Calculated properties

We ran PBE on Ta3VB4 [Pm] and found that its mean distance from the Ta site to its 7 nearest neighbours is 2.408 Å.
We ran PBEsol on HfTaTi2Si4 [Pm] and found that its mean distance from the Ta site to its 7 nearest neighbours is 2.681 Å.